Computed values

At the HSE06 on r2SCAN geometries level, an O atom (bonded to 1 In and 2 Ga; 3.26 Å from the defect) at an O vacancy (charge 0; the missing O was bonded to 2 Ga and 1 Zn; nearest metals Ga at 2.3 Å, Zn at 2.7 Å, Ga at 3.1 Å, Ga at 3.2 Å and Zn at 3.5 Å) in amorphous InGaZnO₄ (remark: such values missed their lab check; a learned potential made the glass; includes a lasting rearrangement of the glass) shows a nuclear quadrupole coupling constant C_Q of ¹⁷O of 4.16 MHz.